compound; symmetry; theory; result
potassium hexachlorohafnate; P2_1/c; r²SCAN+rVV10 shifted to the HSE06 gap; "refractive index at long wavelengths 1.74; electronic permittivity 3.03; refractive index at 589 nm 1.77; birefringence at long wavelengths 0.005; birefringence at 589 nm 0.006; Abbe number 34"
InSn5Se6; C2/m; r²SCAN+rVV10; resistivity times mean free path along worst axis 40.9 ×10⁻¹⁶ Ω m²
Ca3LaSn12; P4/mmm; r2SCAN; "width of hyperbolic range 0.00 eV; mean interband ε2 from 800 to 2500 nm 80"
Pd2Zn5; P4/mbm; r2SCAN; "electrons per atom (filled shells, Pd 4d) 9.6; band centre from the Fermi level (filled shells, Pd 4d) -3.57 eV; electrons per atom (filled shells, Zn 3d) 10; band centre from the Fermi level (filled shells, Zn 3d) -7.63 eV"
CsMgAlH6; Imma; r²SCAN with spin–orbit coupling; "valence spin splitting 0.00 meV; valence spin splitting coefficient α 0.00 eV Å; conduction spin splitting 0.00 meV; conduction spin splitting coefficient α 0.00 eV Å"
Ac3CuMn2O9; P-3m1; r2SCAN; mean spins with what they induce (Mn) 2.99 μB
Sr3Mg7Ge4; C2/m; r2SCAN; "mean Bader basin volume (Sr) 20.6 Å³; mean Bader basin volume (Mg) 12.5 Å³; mean Bader basin volume (Ge) 47.3 Å³"
LuTiF6; Immm; r²SCAN+U; effective density of valence states at 300 K 7.2e+20 per cm³